Simulation summary

crystal; space group; case; functional; result
SrLaMnNbO6; Pc; -; r2SCAN+U and HSE06; "electronic permittivity 4.45; ionic permittivity 26.4; refractive index 2.11; birefringence 0.024; reflectance below the gap 0.127; electronic polarisability 16.9 Å³ per formula unit"
Ni9Ti2Zr; R-3m, rhombohedral; -; HSE06 with spin–orbit coupling; "undoped Seebeck coefficient (a, 300 K) 1 μV/K; undoped Seebeck coefficient (a, 600 K) 9 μV/K; undoped Seebeck coefficient (a, 900 K) 21 μV/K; undoped Seebeck coefficient (c, 300 K) -12 μV/K; undoped Seebeck coefficient (c, 600 K) -6 μV/K; undoped Seebeck coefficient (c, 900 K) 9 μV/K"
GaY4Ge3; Pmm2, orthorhombic; -; r2SCAN meta-GGA; phonon energy below which half of the resistivity at 77 K lies 16 meV
NiIrTeO6; P-31c; at 300 K; r2SCAN+U; "cubic forces at classical thermal displacements percent of harmonic 13; four phonon percent of heat carrying phonons scattering 4; tunnelling percent of conductivity 3"
OsPS; P21/c, monoclinic; -; HSE06 hybrid DFT; "electronic permittivity 13.6; refractive index 3.69; birefringence 0.121; reflectance below the gap 0.329; electronic polarisability 8.79 Å³ per formula unit"
KZnB3O6; P-1; -; r2SCAN meta-GGA; "rms displacement along one axis at 298 K (K) 0.127 Å; rms displacement along one axis at 298 K (Zn) 0.098 Å; rms displacement along one axis at 298 K (B) 0.097 Å; rms displacement along one axis at 298 K (O) 0.114 Å"
B-type samarium oxide; -; -; r2SCAN meta-GGA; "vibrational free energy (50 K) 53 meV/atom; vibrational free energy (100 K) 50 meV/atom; vibrational free energy (200 K) 38 meV/atom; vibrational free energy (298 K) 17 meV/atom; vibrational free energy (600 K) -86 meV/atom; vibrational free energy (1000 K) -280 meV/atom"
lead cyanamide (PbCN2); Pnma, orthorhombic; electrons in the conduction band; r2SCAN with spin–orbit coupling; "Seebeck coefficient at 900 K (doping 1e+18 per cm³) -635 μV/K; Seebeck coefficient at 900 K (doping 1e+19 per cm³) -437 μV/K; Seebeck coefficient at 900 K (doping 1e+20 per cm³) -243 μV/K; Seebeck coefficient at 900 K (doping 1e+21 per cm³) -79 μV/K"